First-principles data

## Cu2CaGeSe4 (I-42m)
GGA-PBEsol results
volume per atom: 23 Å³/atom